Compound, Space group, Case, Method, Remark, Effective mass of electrons [m_e], experiment
Lu2YAlO6, No. 148, lattice parameters set to La2YAlO6 values, DFT (PBEsol), -, 0.43, -
ilmenite-type ZnTiO3, R-3, +2% biaxial strain in the (0001) plane, DFT (PBEsol), doubtful, 3.09, -
KSrAs, P4/nmm, -, LAK, -, 0.27, -
C28H16N2, No. 15, under +2.4% shear between [010] and [001], r²SCAN+D3(BJ), doubtful, 4.14, -
C7H3ClN2O2, No. 2, at p = 3 GPa, DFT-LDA, doubtful, 5.53, -
C6H3F3, No. 15, at p = 1 GPa, r²SCAN+D3(BJ), -, 2.70, -
As2OS2, No. 12, -, DFT-LDA, -, 0.45, -
Mg2CdSn3O6, No. 8, -, r2SCAN meta-GGA, -, 0.29, -
B-Ta2O5, -, -, r2SCAN meta-GGA, -, 1.98, -
21R-SiC, No. 160, under +4.5% shear between [1-100] and [11-20], DFT (PBEsol), -, 0.42, "unstrained SiC (alpha, wurtzite, P63mc): electron mass 0.6 m_e (300 K)"
Lu2S3, No. 166, (0001) in-plane biaxial strain of -1%, HSE06+D3, -, 0.55, -
ZrMo2O8, No. 12, under uniaxial strain of -1.6% in the [001] direction, vdW-DF-cx, -, 0.95, -
Mg8SeTe7, No. 25, "under uniaxial strain of +4.5% in the [010] direction, other dimensions fixed", DFT-LDA, -, 0.15, -
C2H12Ga2N2, P21/c, at 4 GPa, r²SCAN+D3(BJ), -, 1.34, -
rhombohedral LaGaO3, -, under +5.4% shear between [0001] and [1-100], DFT (PBEsol), -, 0.46, -
MgPbSnS3, No. 156, -, BEEF-vdW, -, 0.32, -